crystal, system, functional, remark, result
amorphous In-Ga oxide (In:Ga = 1:1), "Ga atom (bonded to 5 O at 1.90 to 1.99 Å), defect-free, quenched sample 2", LAK on r²SCAN geometries, such values missed their lab check; a learned potential made the glass, gallium-71 quadrupolar coupling C_Q 14.0 MHz
gas-phase dissociative electron attachment e⁻ + Hf(NMe2)3(NEtMe) → Hf(NMe2)3⁻ + NEtMe, -, B2GP-PLYP-D3(BJ)//ωB97X-D3(BJ), not checked against measurements, thermochemical threshold at 0 K 4.00 eV
amorphous oxide of Ga and Zn in the atomic ratio 1:1, "O atom (bonded to 1 Ga and 2 Zn; 3.50 Å from the defect) at an O vacancy (charge +2; the missing O was bonded to 1 Ga and 3 Zn; nearest metals Ga at 2.1 Å, Zn at 2.2 Å, Zn at 2.2 Å, Zn at 2.2 Å and Ga at 3.0 Å)", r2SCAN, "such values missed their lab check; a learned potential made the glass; includes a lasting rearrangement of the glass; the sign means little, as η is near 1", oxygen-17 quadrupolar coupling C_Q 5.50 MHz; η (EFG) 0.95
an extra Au atom in amorphous Ru50Ta50, "relaxed from the largest voids, mean over sites", r2SCAN, a learned potential made the glass, Au Bader charge at the local minimum -1.09 e; atomic volume of Au at its relaxed site from Bader analysis 19.7 Å^3; magnetic moment of Au at rest (not at a saddle point) 0.0 Bohr magnetons; separation of the gold atom from its closest neighbor in the relaxed state 2.62 angstrom